{"compound": "O3 Sr1 Zn2", "space_group": "Immm", "method": "DFT-PBEsol", "E_form [eV per atom]": -1.9}
{"compound": "MgAgSeSO6", "space_group": "Cm", "method": "r2SCAN+D3(BJ)", "E_form [eV per atom]": -1.3}